Computed values

compound & space group & system & method & remark & result \\
\hline
bare Ta(110) & - & surface Ta atom (bonded to 10 Ta, and to N of the adsorbate; level with the adsorbate-free surface's top heavy atom; one of 2 alike) beside reacted NO (split into N (on Ta) and O (on Ta)), coverage 0.81 per nm² & r2SCAN+rVV10 & other products may be lower & shortest Ta–Ta bond 2.76 Å; longest Ta–Ta bond length 3.36 Å; interatomic distance of the Ta-N bond (substrate to adsorbate) 2.22 Å \\
4H-SiC with a nitrided SiO₂ dielectric on its polar faces & - & N atom (bonded to 1 H at 1.03 Å and 3 Si at 1.87 to 1.96 Å; bonded to the added H; 0.9 Å into the 4H-SiC from the interface at the C face (000-1) of 4H-SiC) at interstitial H (charge +1; 0.1 Å into the amorphous SiO2 from the interface at the C face (000-1) of 4H-SiC) in a stack & HSE06 & one small model of the interface & IAO partial charge on N in the ground state -0.85 e \\
Si(NH₂)(OH)₂-NHSiH₃ cluster (model of silicon nitride) at the second transition state of aqueous Si-N cleavage by H₃PO₄ with H₃O⁺ & - & 3 further explicit waters, etchant at 1 mol/L, its parts already together, associative path; at this point: H transfer & ωB97M-V/SMD//B3LYP-D4 & - & Wiberg bond index (WBI) for the Si-N bond to the departing group 0.63; partial charge on the central Si from IAO population analysis 1.83 e; q_IAO(leaving N) -1.08 e \\
2nd TS of Si-N scission in SiCN wet etching (etchant HF, water solvent, cluster model SiF₃-N(CH₃)₂) & - & 3 further explicit waters, etchant at 1 mol/L, associative path; at this point: 2 H transfers & ωB97M-V/SMD//B3LYP-D4 & - & Wiberg bond index (WBI) for the Si-N bond to the departing group 0.67; partial charge on the central Si from IAO population analysis 2.00 e; q_IAO(leaving N) -0.69 e \\
aniline adsorbed on bare Si(111), with adatoms and rest atoms (2×2) & - & molecularly adsorbed at 0.65 per nm² & rev-vdW-DF2//r2SCAN+rVV10 & the same calculation in r2SCAN+rVV10 missed its lab check & adsorption energy (negative if bound) -1.10 eV \\
loss of one Cl atom from adsorbed RuCl₂(CO)₃ to the Ru(0001) surface, leaving RuCl(CO)₃* and Cl*, at an oxygen precoverage of 7.9 atoms per nm² & - & slab cell with a surface area of 1.02 nm² & optB88-vdW//rev-vdW-DF2 & the same calculation in rev-vdW-DF2 missed its lab check on clean surfaces' barriers; the barrier may be too high, as the path starts above the reactants' lowest state & intrinsic activation energy of the surface step, from the adsorbed reactant 0.66 eV; transition-state energy relative to the gas-phase reactant -2.09 eV; transition-state energy relative to that on the clean surface, both referenced to the gas phase 2.62 eV \\
amorphous In-Ga mixed oxide with a molar In-to-Ga ratio of 2:1 & - & Ga atom (with a share of the trapped electrons; neighbours O at 1.93, 1.93, 2.01 and 2.05 Å; nearest metal In at 2.86 Å; 1.86 Å from the defect) at an O vacancy (charge 0; the missing O was bonded to 1 In and 2 Ga; nearest metals In at 1.5 Å, Ga at 1.9 Å, In at 3.2 Å, Ga at 3.2 Å and Ga at 3.4 Å) & r²SCAN & not checked against measurements; a learned potential made the glass; includes a lasting rearrangement of the glass; with the core hole its sign may differ & Ga 1s binding energy shift without final-state effects, relative to the Ga average in the defect-free film 0.13 eV; initial-state chemical shift of the Ga 1s XPS binding energy from the same atom's defect-free value 0.09 eV \\
aqueous conversion of [Y(C2HO4)(H2O)6]²⁺ (square antiprismatic, singlet, ligand bound by 2 carboxyl O, protonated at carboxyl O) to [Y(C2HO4)(H2O)7]²⁺ (dodecahedral, singlet, ligand bound by 1 carboxyl O, protonated at carboxyl O) & - & balanced by liquid water; ligand, in any protonation state: oxalate & LC-ωPBE-D3(BJ)/SMD//B3LYP-D4 with no outer waters & not checked against measurements & standard Gibbs free energy change at 25 °C 24.5 kJ mol⁻¹ \\
pre-reactive complex for gas-phase ligand exchange between RhHF₅ and AlH₃ to form RhH₂F₄ and AlH₂F & - & quartet state & PW6B95-D3(BJ)//ωB97X-D3(BJ) & not checked against measurements; a species has a lower, rearranged form & ΔH(298 K) relative to separated reactants -394.5 kJ mol⁻¹ \\
reaction Sc(Me-amd)Cp2* → Sc(Me-amd)(Cp)* + (Cp)* on Al/Sc-terminated Al3Sc(111) precovered with 3.4 C2H5 per nm² & - & 2.03 nm² cell, Me-amd: N,N'-dimethylacetamidinate & optB88-vdW//rev-vdW-DF2 & the same calculation in rev-vdW-DF2 missed its lab check on clean surfaces' barriers; any barrier to entering the layer is left out & transition-state energy relative to the gas-phase reactant 0.04 eV \\
amorphous In-Ga-Zn oxide (In:Ga:Zn = 10:1:1) & - & O atom (neighbours Zn at 1.94 Å (which has 5 O), In at 2.17 Å (6 O), In at 2.18 Å (6 O), In at 2.38 Å (6 O)), defect-free, quenched sample 5, 1 eV broadening, energy scale calibrated to ZnO's measured peak & LAK with a full core hole on r2SCAN geometries & such values missed their lab check; a learned potential made the glass & O K-edge absorption onset at a cross section of 0.25 Mb 531.61 eV; O K-edge absorption centroid position in the 528–548 eV window 538.08 eV; energy of the 1st of 3 peaks in the oxygen K-edge X-ray absorption spectrum 533.4 eV; position of the 2nd of 3 oxygen K-edge absorption peaks 535.9 eV; E_peak (O K-edge absorption, peak 3 of 3) 538.6 eV \\
MoO₂Br₂ adsorbed on the silicon-terminated (112) face of tetragonal MoSi₂ already covered with 5.6 iodine atoms per square nanometer & - & slab cell with a surface area of 1.24 nm² & rev-vdW-DF2 & this method missed its lab check on clean surfaces; the surface itself rearranges; the layer rearranges into a higher form than its reference, and a lower one may exist; the search may have missed a lower arrangement of the layer & adsorption energy E_ads (negative = bound) -2.32 eV \\
cubic SrTiO3 (Pm-3m) with F on 2.08% of the O sites (1.0×10²¹ cm⁻³) & - & periodic array of neutral dopants, at the undoped r2SCAN lattice, no spin-orbit coupling & HSE06 on r2SCAN geometries & not checked against measurements; forms that distort the whole host were lower & rigid-band E_F − E_CBM of the pure host at equal electron concentration 0.167 eV; Fermi-level DOS of the undoped crystal in the rigid-band approximation (RBA) at the same electron density n 1.1e+22 per eV per cm³ \\
rhodium interstitial in amorphous AlN & - & for q = +1, averaged over cells with only the lowest-energy site of each counted & r²SCAN & a learned potential made the glass & q_Bader(Rh) -0.18 e; net spin moment 0.0 Bohr magnetons \\
hexagonal tantalum aluminum carbide (Ta₂AlC) & #194 & point defect Fᵢ, P_F₂ = 1 bar, solid solution only, compounds not considered & r²SCAN & not checked against measurements; beyond the dilute limit, so only a formal value & log10 of the fluorine solubility (atoms per host atom) at 100 °C 27.4; log10 of the fluorine solubility (atoms per host atom) at 400 °C 13.2; log10 of the fluorine solubility (atoms per host atom) at 800 °C 6.7 \\
RuCp2 on bare Ir(111) & - & molecularly adsorbed at 0.98 per nm² & vdW-DF2 & the same calculation in r2SCAN+rVV10 missed its lab check; partly dissociated, with a bond stretched by over 18%; at best metastable, as a reacted form is lower in r2SCAN+rVV10 & adsorption energy (negative if bound) -0.78 eV \\
gaseous CuCp(PMe3) & - & name: (cyclopentadienyl)(trimethylphosphine)copper & G0W0@ωB97X-D3(BJ)//ωB97X-D3(BJ) & not checked against measurements & binding energy of occupied level 19 counted down from the HOMO, degenerate levels counted once 25.8 eV \\
SiMe3(OMe) adsorbed on bare monoclinic HfO2(-111) & - & molecularly adsorbed at 0.76 per nm² & rev-vdW-DF2//r2SCAN+rVV10 & not checked against measurements & adsorption energy (negative if bound) -1.13 eV \\
N adatom on a bare Ni(100) slab & - & coverage of 1.04 × 10¹⁴ cm⁻² & RPBE & the same calculation in r2SCAN+rVV10 missed its lab check & adsorption energy (negative if bound) -5.66 eV; adsorption energy relative to ½ N₂ -0.59 eV \\
Ta at the coincidence interface of Ir(111) with N-terminated TiN(111) & - & most stable interstitial site, one solute atom per 1.02 nm², matched at 16:13 surface cells, rotated by 13.9°, TiN strained by 0.8% and 0.8% & r²SCAN & not checked against measurements; an idealized interface, with no sites tried inside the TiN & E_seg relative to a substitutional site in bulk Ir (negative if bound) -1.21 eV \\
a single Ta adatom on monolayer 1T-HfS2 & - & - & transition-state theory on r2SCAN+rVV10 & this method missed its lab check on barriers & Γ_hop per path in the easiest direction at 25 °C 1e-06 s⁻¹; Γ_hop per path in the easiest direction at 100 °C 0.0055 s⁻¹; Γ_hop per path in the easiest direction at 250 °C 100 s⁻¹; Γ_hop per path in the easiest direction at 400 °C 23000 s⁻¹ \\
freestanding ZrO₂ membrane with (011) faces and 8 cation layers, derived from the polar oIII polymorph (Pca2_1) & - & polar c axis, OH⁻ groups added to the positive face and H⁺ ions to the negative face, 1 of each per 38 Å² surface cell & one-shot HSE06 on r2SCAN+rVV10 orbitals and geometries & not checked against measurements; the bare film is only metastable; sensitive to the arrangement of H & IP − IP_bare (each from the bulk valence band edge and averaged over both faces) 0.50 eV \\
Nb₂O₅ (amorphous) & - & one H2O molecule, most stable site in a single supercell, center 2.34 Å from the nearest unperturbed host atom, shortest guest–host distance d(H–O) = 1.72 Å, static & r2SCAN+rVV10 & a learned potential made the glass; for the intact gas, which may also react with the glass & net charge of the molecule from Bader analysis 0.03 e; maximum bond length in the molecule 0.992 Å; Δr_max of the host atoms 0.30 Å; strain energy E_strain of the host glass 0.44 eV \\
ligand-loss step Ru(cyclo[CCHCHCHCH])(ad) → cyclo[CCHCHCHCH](ad) + Ru(ad) on the Al/Ru-terminated (110) facet of RuAl & - & - & harmonic transition-state theory on r2SCAN+rVV10//rev-vdW-DF2 & the same calculation in rev-vdW-DF2 missed its lab check on barriers; an adsorbate's ring lies on the surface, and has nearly left its metal; no saddle, and the path may rise further; the slab's lower magnetic state isn't used & log₁₀ of the forward rate constant k_f (s⁻¹) at 200 °C -4.2; log₁₀ of the forward rate constant k_f (s⁻¹) at 300 °C -1.1; log₁₀ of the forward rate constant k_f (s⁻¹) at 400 °C 1.0 \\
amorphous In-Ga oxide (In:Ga = 1:5) & - & Ga atom (bonded to 6 O; to 5 O without the defect; 2.67 Å from the defect) at interstitial H (charge -1; as a hydroxyl; nearest metals Ga at 2.3 Å, Ga at 2.7 Å, Ga at 2.7 Å, Ga at 2.7 Å and In at 2.8 Å) & r²SCAN & not checked against measurements; a learned potential made the glass; metals trap two of the electrons, and in HSE06 such forms are almost never as stable as charge +1; includes a lasting rearrangement of the glass; without the cell's charged background, about 0.2 eV higher per unit of positive charge; with the core hole its sign may differ & Ga 1s binding energy shift without final-state effects, relative to the Ga average in the defect-free film -0.36 eV; initial-state chemical shift of the Ga 1s XPS binding energy from the same atom's defect-free value -0.16 eV \\
cubic rhodium aluminide (RhAl) & #221 & one He atom captured by the Al monovacancy, He coordinated by 8 Rh and 6 Al & r²SCAN & - & He Bader charge -0.10 e; V_Bader(He) 5.1 Å³ \\
one Br atom on free-standing monolayer 1H-MoS2 with one S vacancy in the upper face & - & - & r2SCAN+rVV10 & bonds of the sheet break open; the atom probably desorbs more easily than it passes & zero-point correction to the barrier to pass through the sheet from where it lands (from above) 0.00 eV \\
polar Pca2₁ ZrO₂ with cation-site fractions of 6.25% Zn and 6.25% Mo & - & fully relaxed, single Zr₂₈Zn₂Mo₂O₆₄ SQS & r²SCAN & not checked against measurements & K_VRH 136 GPa; shear modulus (Voigt–Reuss–Hill average) 85 GPa \\
N₂ on the Ge(100)-(2×1):Cl surface, one Cl on every dimer atom & - & molecularly adsorbed at 0.78 per nm² & HSE06-D3//r2SCAN+rVV10 & not checked against measurements & adsorption energy (negative if bound) -0.10 eV \\
amorphous In-Ga oxide (In:Ga = 1:1) & - & O atom (bonded to 2 In and 1 Ga at 1.80 to 2.16 Å), defect-free, quenched sample 5 & HSE06 on r2SCAN geometries & such values missed their lab check; a learned potential made the glass & ¹⁷O C_Q 5.61 MHz \\
the reaction MoCp2Cl2* → Mo(cyclo[CCHCHCHCH])CpCl2* + H* on Mo(110) precovered with 9.1 CO per nm² & - & 1.75 nm² cell & r2SCAN+rVV10//rev-vdW-DF2 & the same calculation in rev-vdW-DF2 missed its lab check on clean surfaces' barriers; any barrier to entering the layer is left out & transition-state energy relative to the gas-phase reactant -1.09 eV \\
beta-Ga2O3 & C2/m & Al on Ga's site, charge 0, at a 6-fold site of Ga, Cs symmetry & RPBE at r2SCAN's lattice & - & average distance between the defect Al atom and 4 neighboring O atoms 1.902 Å \\